We ran CCSD(T)//ωB97X-D3(BJ) on gaseous ZnEt2(NH3) (name: amminediethylzinc) (remark: not checked against measurements; more diffuse functions might bind the anion more; the ion is at best metastable) and found that its anion vertical detachment energy (anion consists of loosely bound fragments) is 0.28 eV.
We ran r2SCAN+rVV10 on the reaction O-SiH2(NEt2)* + H2 → O-SiH3* + HNEt2 (co-reactant's ligand exchange; following O-H* + SiH2(NEt2)2 → O-SiH2(NEt2)* + HNEt2; the grafted Si is bonded to one O of the surface) on α-cristobalite SiO2(101) with 4.9 single silanols per nm² (1.63 nm² cell) and found that its position of the slab's highest filled level on the vacuum scale prior to the reaction step is -6.24 eV, its slab LUMO energy relative to vacuum before the reaction step is -1.05 eV and its surface-normal dipole of the simulation cell at the TS minus that of the surface before reaction (positive outwards) is -0.41 e Å.
When H2(a) → 2 H(a) over Mo(321) predosed with O to 10.8 atoms/nm² (supercell area of 1.11 nm²) is calculated with r2SCAN+rVV10//rev-vdW-DF2 (remark: not checked against measurements), the ΔE of reaction with adsorbates at infinite separation is -1.11 eV.
When F on C's site next to vanadium (V, which isn't a vacancy) on Si's site in 4H-SiC (P63mc) (4H polytype, charge +3, spin 1/2, on the quasi-cubic site of C and the quasi-cubic site of Si, about C1 symmetry, nucleus: F with 1 Si at 1.82 Å, part of the defect, 2.82 Å from the atom with the most spin) is calculated with HSE06 (remark: rough, as it's sensitive to the k-mesh; in a test radical the isotropic part was over 25% off the all-electron value), the smallest-magnitude principal value of the ¹⁹F hyperfine tensor is 1.36 MHz, the ¹⁹F hyperfine A-tensor eigenvalue with the second-largest absolute value is -1.98 MHz, the principal fluorine-19 hyperfine coupling of greatest magnitude is 6.61 MHz and the core-electron contribution A1c to the ¹⁹F Fermi contact term is 0.04 MHz.
When an As vacancy near the interface of pseudomorphic Al0.25Ga0.75As on GaAs(001) (3.5 Å into the GaAs from interface 1, at a site bonded to 4 Ga) is calculated with HISS (remark: one site in one model; a metastable level in HSE06; the same calculation in HSE06 missed its lab check), the Fermi level position above the GaAs VBM where the stable charge state changes between +3 and +2 is 0.27 eV, the Fermi level position above the GaAs VBM where the stable charge state changes between +2 and +1 is 0.07 eV, the Fermi level position above the GaAs VBM where the stable charge state changes between +1 and 0 is 1.01 eV and the Fermi level position above the GaAs VBM where the stable charge state changes between 0 and -1 is 0.92 eV.
We ran ωB97X-D3(BJ) on the gas-phase addition MoO2Cl2 + SiCl(CH3)3 → MoO(Si(CH3)3(O))Cl3 and found that its Mo Hirshfeld charge (product) is 0.88 e and its Si Hirshfeld charge (product) is 0.44 e.
When HCHO adsorbed on Ru(0001) with a precoverage of 2.9 CH2CHCH2 nm⁻² (supercell area of 1.02 nm²) is calculated with optB88-vdW//rev-vdW-DF2 (remark: the same calculation in rev-vdW-DF2 missed its lab check on clean surfaces), the ΔE_ads (negative for stable adsorption) is -1.39 eV and the adsorption energy relative to that on the clean surface (positive = destabilized) is -0.03 eV.
When CO adsorbed on TiN(111) terminated by a complete F layer on the sites of the next N layer (molecular adsorption, coverage 1.08 nm⁻²) is calculated with vdW-DF2 (remark: an idealized termination; a bond of the surface opens), the shortest C-Ti bond length between adsorbate and surface is 1.90 angstrom.
When Si-terminated Mo3Si(110) with one Mo atom 0.6 Å below the surface replaced by Rh is calculated with BEEF-vdW on rescaled rev-vdW-DF2 geometries (remark: the same calculation in rev-vdW-DF2 missed its lab check on pure metals), the E_f(Rh_Mo) with respect to solid Rh and Mo is -0.30 eV and the seg. energy (ref. like site at depth 4.1 Å, negative favors this site) is -0.88 eV.
When the gas-phase abstraction Ru(cod)(CO)3 + O → Ru(cyclo[CH2CH2CHCHCH2CHCHCH])(CO)3 + OH (cod: 1,5-cyclooctadiene) is calculated with transition-state theory with Eckart tunneling on r2SCAN-D4//ωB97X-D3(BJ) (remark: not checked against measurements; in ωB97M-V at 300 °C it's limited by collisions, so only an upper bound; overstated, as the saddle lies below the reactants; the pair may be trapped as a complex), the log10 rate constant (cm3 molecule-1 s-1, 100 °C, high-P limit) is -9.2, the log10 rate constant (cm3 molecule-1 s-1, 200 °C, high-P limit) is -9.2, the log10 rate constant (cm3 molecule-1 s-1, 300 °C, high-P limit) is -9.2 and the log10 rate constant (cm3 molecule-1 s-1, 400 °C, high-P limit) is -9.1.
We ran r2SCAN on an additional N atom in a-TaC (one model cell, minimum-energy site, neighbouring Ta atoms at 2.08, 2.15, 2.16, 2.26 and 2.39 Å) (remark: a learned potential made the glass) and found that its Bader charge QB of nitrogen is -1.67 e, its approximate volume change per added N atom is 1.7 Å³ and its greatest distance moved by a host atom (one of the carbon atoms) is 0.18 angstrom.
When silicon (111) surface, initially bare with a (2×2) adatom and rest-atom structure, with 19.5 × 10¹⁴ F atoms/cm² adsorbed (1.53 nm² supercell) is calculated with rev-vdW-DF2//r2SCAN+rVV10 (remark: a rebuilt layer, which a real surface needn't reach; r2SCAN+rVV10 missed its lab check on level shifts), the surface-modification-induced change in vacuum level relative to the electrostatic potential at the slab center is 1.26 eV.
We ran harmonic transition-state theory on optB88-vdW//rev-vdW-DF2 on the reaction Al(CH3CH(CH2)CH3)3* + RuCl4* → Al(CH3CH(CH2)CH3)3Cl* + RuCl3* on Al-terminated RuAl(100) (remark: the same calculation in rev-vdW-DF2 missed its lab check on barriers; a lower minimum lies just before the saddle; further bonds break past the saddle) and found that its log10 k_fwd (s⁻¹ per site, unit coverages) at 200 °C is 8.7, its log10 k_fwd (s⁻¹ per site, unit coverages) at 300 °C is 9.4 and its log10 k_fwd (s⁻¹ per site, unit coverages) at 400 °C is 9.8.
When Ir diffusion via vacancies in hexagonal TaSi2 (tantalum disilicide) (#180) (Ta-substitutional, in a pair with V_Ta, rich limits at Δμi = 0 or zero vacancy formation energy, whichever is reached first, without other compounds) is calculated with optB86b-vdW on r2SCAN geometries (remark: the same calculation in r2SCAN missed its lab check; an upper bound; a lower path may be missing; diffusion in real samples may be far faster), the activation energy of diffusion with equilibrium vacancies, Ta-rich is 8.38 eV and the activation energy of diffusion with equilibrium vacancies, Si-rich is 7.02 eV.
We ran PBEsol ΔSCF on r2SCAN+rVV10 geometries on an N atom (bonded to 2 C and Si, and to Hf of the surface) of intact adsorbed SiH3(NEt2) on amorphous HfO2 with 6.7 OH per nm² (coverage 0.84 per nm²) (remark: not checked against measurements; one small patch, and a learned potential made the glass) and found that its core-level N 1s binding-energy shift (relative to N bonded to 2 C and Si in gaseous SiH3(NEt2)) is -0.51 eV.
When substitutional La solute on the Re site at the (0001) deformation fault (I2) in hexagonal Re (rhenium) (#194) is calculated with r2SCAN (remark: this method missed its lab check; the reference site may not be converged), the Δγ per 1% of sites (dilute random solution estimate) is -37.4 mJ/m².
We ran TASK on V_C near the nitrided SiO2/4H-SiC interface on the polar faces (3.2 Å into the 4H-SiC from interface 2, the C face, (000-1), of 4H-SiC against nitrided SiO2, at a site bonded to 4 Si) (remark: one site in one model; includes a wider rearrangement of the stack; involves a charge that breaks a bond of the interface's own; the same calculation in HSE06 missed its lab check) and found that its (-1/-2) charge transition level above the VBM of 4H-SiC is 2.89 eV.
We ran LAK + Landauer transport on boron at a Σ13 (431)[-111] symmetrical tilt grain boundary in body-centered cubic tungsten (at interstitial sites, 3.91 atoms nm⁻² of solute) (remark: the same calculation in r2SCAN missed its lab check on pure metals' clean boundaries; the solute changed the boundary's structure; the functionals differ widely on the added resistance; may not be converged) and found that its change in specific resistance relative to the clean grain boundary is -0.28 fΩ m², its RA product is 1.62 fΩ m², its mean probability of electron backscattering at the interface is 53.7 % and its areal Landauer conductance is 0.3324 ×10¹⁵ S/m².
We ran r2SCAN+rVV10 on the removal of one surface atom as GaF3(g) on initially bare GaAs(110), after adsorbing 3.0 F per nm² (1.35 nm² cell) (remark: not checked against measurements; a rebuilt layer, which a real surface needn't reach; an upper bound) and found that its ΔE_rem (minimum over sites found, any ligands supplied by the surface) is 4.97 eV.
When the reaction Rh(CH2CHCH2)* → Rh* + CH2CHCH2* on Al/Rh-terminated RhAl(110) precovered with 3.0 Cl per nm² (supercell area of 1.01 nm²) is calculated with RPBE//rev-vdW-DF2 (remark: DFT didn't follow the whole path), the reverse reaction barrier with respect to separately adsorbed products is 0.93 eV and the ΔETS relative to the clean surface (gas-phase reference for both) is 0.05 eV.
When the ligand transfer F* + TiCl4 → Cl* + TiFCl3, which hands Cl to a top Hf atom (originally bonded to 6 F; already with 1 Cl in place of as many F) on HfF4(100) surface (1.52 nm² supercell) is calculated with HSE06-D3(BJ)//r2SCAN+rVV10 (remark: r2SCAN+rVV10 missed its lab check on barriers; a lower path may exist; the barrier may be largely the molecule's release from another site), the intrinsic activation energy (relative to the adsorbed reactant) is 1.06 eV, the apparent activation barrier relative to the separated reactants is 0.22 eV and the energy barrier of the back reaction from the adsorbed products is 0.61 eV.
We ran G0W0@ωB97X-D3(BJ)//ωB97X-D3(BJ) on gaseous GaH(OH)2 (name: hydridodihydroxogallium) (remark: not checked against measurements) and found that its EB of occupied level 2 (numbered from the HOMO, degenerate levels grouped) is 12.0 eV, its EB of occupied level 3 (numbered from the HOMO, degenerate levels grouped) is 12.2 eV, its EB of occupied level 4 (numbered from the HOMO, degenerate levels grouped) is 12.4 eV, its EB of occupied level 5 (numbered from the HOMO, degenerate levels grouped) is 14.2 eV, its EB of occupied level 6 (numbered from the HOMO, degenerate levels grouped) is 16.4 eV and its EB of occupied level 7 (numbered from the HOMO, degenerate levels grouped) is 17.4 eV.
We ran r2SCAN+rVV10 on a gain peak (mostly the symmetric C-H stretch of CH3 bonded to N) in the infrared difference spectrum (after less before, reacting groups only, field normal to the surface, 20 cm-1 line width) of the step Hf(NMe2)4 → Hf(NMe2)3* + NMe2* on clean Ir(111) (1.0 nm² surface cell) (remark: such values missed their lab check in r2SCAN+rVV10; the product may have lower forms) and found that its harmonic vibrational wavenumber ν̃ is 2922 cm⁻¹.
We ran ωB97M-V/SMD//B3LYP-D4 with no outer waters on the aqueous species WO3(C6H5O3)(OH)²⁻ (distorted octahedral, singlet, ligand bound by 1 carbonyl O and 1 phenolic O; ligand, in any protonation state: maltolate) and found that its HOMO energy is -8.073 eV, its LUMO energy (may be a diffuse state) is 0.673 eV, its Gibbs energy of solvation in a continuum solvent is -963.4 kJ mol⁻¹ and its dipole moment μ about the centre of mass is 21.84 D.
We ran HSE06 on a vanadium-for-Al substitution in wurtzite aluminum nitride (#186) (most stable geometry for each charge state) (remark: not checked against measurements) and found that its double donor level (2+/+) above Ev is 1.32 eV, its ∂(ε(+2/+1) − E_VBM)/∂P is 2 meV/GPa and its pressure dependence of the (+2/+1) level depth below EC, d(EC − ET)/dP is 42 meV/GPa.
When an O atom (bonded to 1 Zn at 2.03 Å and 2 In at 2.09 to 2.10 Å; 2.6 Å from the defect's centre; 3.1 Å into the amorphous InGaZnO4 from the interface) at a Ga vacancy with added H (charge 0; 1.3 Å into the amorphous InGaZnO4 from the interface) in a stack of amorphous SiO2 on amorphous InGaZnO4 (model 2) is calculated with PBEsol ΔSCF on HSE06 geometries (remark: atoms' shifts narrowly missed their lab check; one small model of the interface; includes a wider rearrangement of the stack; atoms move off their sites), the O 1s CLS vs. mean BE inside defect-free a-InGaZnO4 is -0.64 eV, the initial-state contribution to the O 1s core-level shift relative to the mean line position inside defect-free amorphous InGaZnO4 is -0.41 eV and the O 1s CLS, screening part (ref. mean line inside defect-free a-InGaZnO4) is -0.23 eV.
We ran r2SCAN+rVV10 on ZrO2:Mg,Nb (3.12 and 6.25 cat%, respectively) in the monoclinic P21/c phase (fully relaxed, single Zr29Nb2MgO64 SQS) and found that its effective number of nearest neighbors of Nb is 6.6.
We ran r2SCAN on the nearest metal to an H on metal at interstitial H (charge -1) in amorphous In-Zn oxide (In:Zn = 2:1) (remark: such values missed their lab check, which had only other elements; a learned potential made the glass; some sites aren't minima in HSE06; some sites include a lasting rearrangement of the glass; most sites probably have a lower form) and found that its 17-site mean of the magnitude of C_Q = eQV_zz/h for In-115 where the atom in question is In is 249 MHz, its lower end of the range of ¹¹⁵In C_Q magnitudes at 17 indium sites is 153 MHz, its maximum magnitude of the ¹¹⁵In quadrupolar coupling constant C_Q over 17 In sites is 399 MHz, its variability (1 SD) in the magnitude of the ¹¹⁵In QCC (C_Q) across 17 In-occupied sites is 74 MHz, its size of the quadrupole coupling C_Q of ¹¹⁵In, mean over the 3 sites where it's bonded to 4 O and 1 H is 271 MHz and its size of the quadrupole coupling C_Q of ¹¹⁵In, mean over the 14 sites where it's bonded to 5 O and 1 H is 244 MHz.
We ran r2SCAN on r2SCAN+rVV10 geometries on a surface Ti atom (bonded to 5 O, and to O of the adsorbate; 0.8 Å below the adsorbate-free surface's top heavy atom; one of 2 alike) beside intact adsorbed RuO4 on clean (101) face of TiO2 in the anatase structure (areal coverage of 0.86 per square nanometer) and found that its Bader charge on Ti in the ground state is 2.28 e and its net Bader charge of the core-ionized titanium atom, core-hole charge included is 2.08 e.
When Nb substituting for Hf in a stack of amorphous HfO2 sandwiched between TiN(001) electrodes, with 5.2 nm⁻² of excess O (mixed N/O site (1 N, 7 O), 2.6 Å from the electrode's outermost plane at interface 1, 8.6×10¹³ cm⁻²) is calculated with r2SCAN (remark: one site in one model; only its sign was checked against measurements), the electron Schottky barrier shift (positive if the effective work function rises) is -0.15 eV.
We ran DD-r2SCAN on the Cu-vacancy pair (Cu_Zn–Va_Zn) in B4 zinc oxide (spin state with total moment 4 μB for defect charge +1 and 3 μB for defect charge 0) (remark: the spin is unsure) and found that its donor level (+/0) above Ev is 0.90 eV and its donor level (+/0) below Ec is 2.45 eV.
When aniline adsorbed on β-Si3N4(0001) with 6.0 Si-H and 6.0 NH per nm² (molecular adsorption, coverage 0.67 nm⁻²) is calculated with RPBE-D3//r2SCAN+rVV10 (remark: not checked against measurements), the binding energy to the surface (negative if bound) is -0.66 eV.